We ran PBEsol+DMFT on PbPt6Cr [P4/mmm, No. 123] and found that its largest persistent d-electron local moment in the paramagnet is 3.454 μ_B and its largest instantaneous d-shell magnetic moment is 3.703 μ_B.
We ran PBEsol+DMFT on SnNiAu2 [R3m, No. 160] (+1.8% shear strain between [1-100] and [0001]) and found that its largest persistent d-electron local moment in the paramagnet is 0.164 μ_B, its largest instantaneous d-shell magnetic moment is 0.973 μ_B and its quasiparticle mass enhancement is 1.456.